DFT results

At the ωB97M-V without VV10//ωB97X-D3(BJ) level, gaseous Al(OMe) (name: methoxoaluminium) shows a dipole moment of 0.83 D.

At the ωB97M-V//ωB97X-D3(BJ) level, gaseous HfMe(OMe) (name: methoxo(methyl)hafnium) shows a Hf 6s share of the orbital emptied by vertical ionization of 58 %, a Hf 5d share of the orbital emptied by vertical ionization of 31 %, a share of the orbital emptied by vertical ionization that lies outside the free atoms' occupied shells of 5 % and a root-mean-square radius of the orbital emptied by vertical ionization of 1.9 Å.

According to RPBE//r²SCAN+rVV10, an inhibitor layer of butanal (bound by butanal → C4H7O* + ½ H2) on clean Ru(0001) (1.57 nm² cell) (remark: r2SCAN+rVV10 missed its lab check on layers' densities and losses) has a saturation coverage (until sites run out or further molecules gain over 1.3 eV less than the first) of 4.4 molecules per nm².

According to ωB97M-V//ωB97X-D3(BJ), gaseous Hf(NMe2)2(OiPr) (name: bis(dimethylamido)(isopropoxo)hafnium) has a Hf 5d share of the orbital emptied by vertical ionization of 58 %, a Hf 6s share of the orbital emptied by vertical ionization of 36 % and a root-mean-square radius of the orbital emptied by vertical ionization of 1.8 Å.

At the ωB97M-V//r²SCAN+rVV10 level, the reaction O-Hf(C5H5)(OH)2* + H2O → O-Hf(OH)3* + CpH (co-reactant's ligand exchange; following O-H* + HfCp(NMe2)3 → O-Hf(C5H5)(NMe2)2* + HNMe2 and then O-Hf(C5H5)(NMe2)2* + H2O → O-Hf(C5H5)(NMe2)(OH)* + HNMe2 and then O-Hf(C5H5)(NMe2)(OH)* + H2O → O-Hf(C5H5)(OH)2* + HNMe2; the grafted Hf is bonded to one O of the surface) on α-cristobalite SiO2(101) with 4.9 single Si-OH groups per nm² (1.63 nm² cell) (remark: r2SCAN+rVV10 missed its lab check on barriers; a higher saddle may lie on the way) shows an activation barrier (from the adsorbed state) of 1.43 eV, a transition-state energy (relative to the separated reactants) of 0.75 eV and a reverse barrier (from the adsorbed products) of 0.82 eV.

According to optB88-vdW//rev-vdW-DF2, SiH3N(CH3)2 adsorbed on Si-terminated ZrSi2(021) (axes c < a < b) (remark: the same calculation in rev-vdW-DF2 missed its lab check) has an adsorption energy (negative if bound) of -1.03 eV and a formation energy (against CH4(g), NH3(g), SiH4(g) and H2(g)) of 0.55 eV.

According to scalar-relativistic MP2, the rhodium–lutetium neutral-atom pair in isolation (lowest electronic state found, relative to the separate atoms) (remark: not checked against measurements) has an interaction energy (0.5 Å apart) of 3543.1 eV.

At the LAK on r²SCAN geometries level, an O atom (bonded to 3 In and 1 Ga; to 2 In and 1 Ga without the defect; 3.30 Å from the defect) at interstitial H (charge -1; as H on metal; nearest metals In at 1.8 Å, In at 2.0 Å, Ga at 2.8 Å, In at 3.1 Å and Zn at 3.2 Å) in a-In–Ga–Zn–O with cation ratio In:Ga:Zn = 2:2:1 (remark: such values missed their lab check; a learned potential made the glass; usually not the lowest form at this charge) shows a quadrupole coupling C_Q of ¹⁷O of -3.89 MHz.

According to r2SCAN, the monoclinic β polymorph of Ga2O3 (C2/m) with Ga-site In doping (site fraction 8.33%, dopant density 3.2×10²¹/cm³) (periodic array of neutral dopants, site beside 6 O, at the undoped r2SCAN lattice, no spin-orbit coupling) (remark: not checked against measurements) has a band velocity relative to the undoped band's (corrected for the array's band folding, conduction band, at the level that one electron per dopant would reach) of 1, a spectral weight kept by the unfolded band (conduction band, at the level that one electron per dopant would reach) of 98 %, a share of the band on In (conduction band, at the level that one electron per dopant would reach) of 6.5 % and a share of the band on the replaced atom before doping (conduction band, at the level that one electron per dopant would reach) of 4.0 %.

At the HSE06 on r²SCAN+rVV10 geometries level, Y–Sc co-doped polar o-phase Hf0.5Zr0.5O2 (Pca2_1) with Y on 3.12% and Sc on 3.12% of cation sites, compensated by vacancies on 1.56% of O sites (stress-free, one quasi-random Hf15Zr15YScO63 cell, uniform polarization reversal through the tetragonal structure) shows a calculated band gap (at the transition state) of 5.37 eV.

At the rev-vdW-DF2 level, the Al(CH3)2BrCl* + ScBr2* → Al(CH3)BrCl* + Sc(CH3)Br2* step on the (111) surface of Al3Sc with mixed Al/Sc termination (remark: the saddle is only one stage's, and another may be higher; DFT didn't follow the whole path) shows a Al-C distance in the transition state (breaking bond) of 3.59 Å, a C-Sc distance in the transition state (forming bond) of 2.19 Å, a magnitude of the transition state's imaginary frequency (rigid slab) of 71 cm-1, a net Bader charge on the adsorbate in the transition state of -0.43 e and a zero-point correction to the forward barrier of -0.04 eV.

At the r²SCAN + SOC + Boltzmann transport with a constant mean free path level, NbNiP in Pnma (r2SCAN structure, axes b < a < c) (remark: not checked against measurements) shows a transverse orbital magnetoresistance Δρ/ρ (averaged over three axes, with field times mean free path at 100 T nm) of 7.3 %, a transverse orbital magnetoresistance Δρ/ρ (averaged over three axes, with field times mean free path at 1000 T nm) of 190 %, a longitudinal orbital magnetoresistance Δρ/ρ (averaged over three axes, with field times mean free path at 100 T nm) of 3.3 % and a longitudinal orbital magnetoresistance Δρ/ρ (averaged over three axes, with field times mean free path at 1000 T nm) of 34 %.

At the HSE06 level, the B(i) defect in sinoite (disilicon dinitride oxide) (remark: a lower state may be missing; the host's gap may be too narrow; this method missed its lab check) shows a transition level above valence band (+3/+2) of 1.36 eV, a transition level below conduction band (+3/+2) of 5.23 eV, a transition level above valence band (+2/+1) of 1.88 eV, a transition level below conduction band (+2/+1) of 4.72 eV, a transition level above valence band (+1/0) of 2.51 eV and a transition level below conduction band (+1/0) of 4.08 eV.

At the LAK on r²SCAN+rVV10 geometries level, niobium-doped 2H-WSe2 (P63/mmc) at a doping level of 6.7×10²⁰ atoms/cm³ (4.17% W-site substitution) (bulk layered crystal, periodic array of neutral dopants, at the undoped r2SCAN+rVV10 lattice, no spin-orbit coupling) (remark: not checked against measurements) shows a shift of the valence band edge on doping (aligned at the host's cores) of 0.075 eV, a spectral weight kept by the valence band edge of 97 %, a share of the valence band edge on Nb of 4.2 %, a shift of the conduction band edge on doping (aligned at the host's cores) of 0.033 eV, a spectral weight kept by the conduction band edge of 98 % and a share of the conduction band edge on Nb of 0.8 %.

According to r²SCAN on HSE06 geometries, the C(i) defect in carbon in Fd-3m (charge +1, spin 1/2, about D2 symmetry, nucleus: C with 4 C at 1.52 to 1.54 Å, 4.64 Å from the atom with the most spin, mean of 4 alike) has a net spin on the atom (in its Voronoi cell) of 0.004 electrons.

According to PBEsol on rescaled r²SCAN geometries, (111) cleavage through a layer of substitutional Co on Al sites in aluminium in Fm-3m (3.63 Co per nm² or 1 per 4 primitive cells of the plane, neutral cell, cut between atomic planes 2.30 Å apart) (remark: not checked against measurements; may be of another magnetic state) has a relaxed work of separation (both faces together) of 2.16 J/m².

According to r2SCAN, Al substituting for Cu at the coincidence interface of Al-terminated θ-CuAl2(001) with Ti(0001) (substituting on the most open Cu site, one antisite atom per 1.08 nm², matched at 3:15 surface cells, rotated by 15°, Ti strained by 0.1% and -3.6%) (remark: not checked against measurements; an idealized interface, with no sites tried inside the Ti; the partner has distorted; the host has moments that may be an artifact; the interface was relaxed in a higher electronic state) has a segregation energy from a substitutional site in bulk CuAl2 (negative if bound) of -0.35 eV.

At the ωB97M-V//r²SCAN+rVV10 level, the etch step (*Si)2(*SiH)GeF + HF(g) → (*Si)(*SiH)GeF2 + *SiH (HF breaking the Ge-Si back bond; Ge in place of the reacting Si atom) on (2×1) Si(100) with H on every dimer atom, one each (1.18 nm² cell) (remark: r2SCAN+rVV10 missed its lab check on barriers) shows an activation barrier (from the adsorbed state) of 2.11 eV, a transition-state energy (relative to the separated reactants) of 1.56 eV and a reverse barrier of 1.60 eV.

At the ωB97M-V//ωB97X-D3(BJ) level, the gas-phase reaction Mo(CO)5 + Si(OH)(CH3)(OSiH3)2 → MoH(OSi(CH3)(OSiH3)2)(CO)5 (second reactant: a molecular model of a silanol beside a methyl; surface modeled: a low-k organosilicate) shows a Eckart tunneling factor at the highest transition state (100 °C) of 2.8, a Eckart tunneling factor at the highest transition state (200 °C) of 1.8, a Eckart tunneling factor at the highest transition state (300 °C) of 1.5 and a Eckart tunneling factor at the highest transition state (400 °C) of 1.3.

At the optB88-vdW//rev-vdW-DF2 level, the splitting of surface-bound CCCC into 2 surface-bound C2 fragments on silicon-terminated TaSi2(10-12) (remark: not checked against measurements) shows a reaction energy (each species adsorbed separately) of 0.94 eV.

According to transition-state theory on r²SCAN+rVV10, the reaction Si-O + H2O → Si-OH + H-O of one molecule with one Si-O bond in Si32C16O48H32 supercell representing OSG (SiCOH) with one CH2 bridge per three oxygen bridges (at one 1.63 Å bond picked for a low transition state, with the attacked Si bonded to 4 O, and the leaving O to 2 Si at an angle of 134° to the bond) (remark: not checked against measurements; the glass is a bond-switching model; no tunnelling or back reaction) has a log10 of the prefactor in s⁻¹ (including the zero-point term, 25 °C) of 12.5, a log10 of the rate constant in s⁻¹ (once the molecule is beside the bond, 400 °C) of 1.3, a log10 of the rate per bond in s⁻¹ (in equilibrium with the gas at 1 bar, 400 °C) of -1.1, a log10 of the prefactor in s⁻¹ (including the zero-point term, 400 °C) of 11.5, a log10 of the rate constant in s⁻¹ (once the molecule is beside the bond, 900 °C) of 5.3 and a log10 of the rate per bond in s⁻¹ (in equilibrium with the gas at 1 bar, 900 °C) of 1.6.

According to transition-state theory on rev-vdW-DF2//r²SCAN+rVV10, methanesulfonic acid adsorbed on amorphous HfO2 with 6.7 OH per nm² (1.19 nm² cell) (remark: not checked against measurements; one patch of a glass that a learned potential made) has a Arrhenius activation energy of molecular desorption (250 °C) of 0.98 eV, a log10 of the rate constant of molecular desorption in s⁻¹ (150 °C) of 6.1, a log10 of the rate constant of molecular desorption in s⁻¹ (250 °C) of 8.4, a log10 of the rate constant of molecular desorption in s⁻¹ (350 °C) of 9.9 and a log10 of the rate constant of molecular desorption in s⁻¹ (450 °C) of 11.0.

At the HSE06 on r²SCAN geometries level, an O atom (bonded to 2 In and 1 Ga; 1.81 Å from the defect) at interstitial H (charge +1; as a hydroxyl; nearest metals Zn at 2.3 Å, Zn at 2.6 Å, Zn at 2.6 Å, In at 2.7 Å and In at 2.8 Å) in a-In–Ga–Zn–O with cation ratio In:Ga:Zn = 1:1:2 (remark: such values missed their lab check; a learned potential made the glass) shows a quadrupole coupling C_Q of ¹⁷O of 4.78 MHz.

According to TASK, O vacancy with 2 added H atoms near the amorphous Al2O3/amorphous InGaZn4O7 interface (5.2 Å into the amorphous Al2O3 from interface 1) (remark: one site in one model; one charge is only metastable; the same calculation in HSE06 missed its lab check) has a transition level above valence band of amorphous InGaZn4O7 (+1/0) of -0.43 eV.

At the B2GP-PLYP-D3(BJ)//ωB97X-D3(BJ) level, gaseous HfF(NH2) (name: amidofluorohafnium) (remark: not checked against measurements; the spin-orbit correction may lower a closed shell slightly too much) shows a vertical ionization energy of 7.15 eV, an adiabatic ionization energy of 6.89 eV, a vertical electron affinity of 0.28 eV and an adiabatic electron affinity of 0.38 eV.

At the r²SCAN+rVV10 level, the reaction Al-O + H2O → Al-OH + H-O of one molecule with one Al-O bond in glassy Al3O3N (at one 1.79 Å bond picked as typical, with the attacked Al bonded to 2 O and 2 N, and the leaving O to 3 Al at angles of 89° and 131° to the bond) (remark: this method missed its lab check on reaction energies; a learned potential made the glass; other bonds change too; the search is unsure in glasses with a metal; the attacked bond doesn't fully break) shows a reaction energy (from the free gas and the empty glass, negative if favourable) of 0.82 eV.

According to scalar-relativistic MP2, an isolated pair of neutral Sn and Ta atoms (lowest electronic state found, relative to the separate atoms) (remark: not checked against measurements; lacks spin-orbit coupling, which matters here; less sure, as one determinant describes the pair poorly) has an interaction energy (1.6 Å apart) of 21.16 eV.

At the r²SCAN-D4//ωB97X-D3(BJ) level, the gas-phase dissociative electron attachment e⁻ + SiCl3(StBu) → SiCl2(StBu) + Cl⁻ (remark: not checked against measurements) shows a thermochemical threshold energy at 0 K of 0.90 eV.

At the B3LYP-D4/C-PCM level, the first transition state in the aqueous cleavage of the Si-O bond of SiF2-O in the ring SiF2O(SiH2O)3 (a cluster model of SiO2) by F⁻ (3 further explicit waters, etchant at 1 mol/L, associative path; at this point: Si-F forms) shows a Si-O distance (bond to the leaving group) of 1.611 Å, a magnitude of the imaginary frequency of 80 cm-1, a Si-F distance (forming bond) of 2.439 Å and an angle between the forming bond and the bond to the leaving group of 78 degrees.

At the DD-r²SCAN level, the Vac(Al) defect in corundum (aluminium oxide) (in its lowest form at each charge) (remark: not checked against measurements) shows a transition level above valence band (-2/-3) of 2.98 eV, a pressure coefficient of the transition level's height above the valence band (-2/-3) of 7 meV/GPa and a pressure coefficient of the transition level's depth below the conduction band (-2/-3) of 43 meV/GPa.

According to rev-vdW-DF2, MoOBr4 bound to the silicon-terminated (10-11) face of hexagonal-phase MoSi2 (remark: the surface itself rearranges) has a shortest bond from adsorbate Mo to surface Si of 2.51 Å, a shortest bond from adsorbate Mo to surface Mo of 3.10 Å, a shortest bond from adsorbate Br to surface Si of 2.39 Å, a shortest bond from adsorbate Br to surface Mo of 2.64 Å, a shortest bond from adsorbate O to surface Si of 1.73 Å and a longest Mo-Br bond length within the adsorbate of 2.68 Å.

At the LAK ΔSCF on r²SCAN geometries level, a Ga atom (neighbours O at 1.88, 1.92, 1.94, 1.95 and 1.96 Å; nearest metal Zn at 2.80 Å) in amorphous InGaZnO4 of low density (5.24 g/cm³) (defect-free, quenched sample 2) (remark: not checked against measurements; a learned potential made the glass) shows a core-level Ga 2p binding-energy shift (relative to its element's mean in the defect-free film) of -0.53 eV.